r²SCAN + T-matrix and Boltzmann transport predicts that Ge_Si in 4H-SiC (4H, Si(h) site, neutral defects at 1×10²⁰ cm⁻³, directionally averaged) (remark: this method missed its lab check) has a lattice thermal conductivity κL at 200 K of 391 W/(m·K), a lattice thermal conductivity κL at 400 K of 159 W/(m·K) and a lattice thermal conductivity κL at 600 K of 106 W/(m·K).